Computed values

[r²SCAN] SnBa5Ge2 in No. 140: compression modulus = 26 GPa
[r²SCAN+rVV10] PbCd2As2 in No. 164: optical reflectivity R at 450 nm = 62 %, optical reflectivity R at 550 nm = 58 %, optical reflectivity R at 633 nm = 54 %, optical reflectivity R at 650 nm = 55 %
[r²SCAN] InZn2SbO6 in No. 146: effective mass of electrons in the (001) plane = 0.24 mₑ, conduction-band effective mass along c = 0.23 mₑ
[r²SCAN+U] NiCaO3 in No. 186: size of the Ni NMR quadrupolar coupling CQ = 7.38 MHz, highest Ni NQR frequency = 3.69 MHz, electric field gradient (EFG) Vzz at oxygen nuclei = -12.2 ×10²¹ V/m², oxygen electric field gradient (EFG) asymmetry parameter = 0.20, size of the O NMR quadrupolar coupling CQ = 7.56 MHz, highest O NQR frequency = 2.25 MHz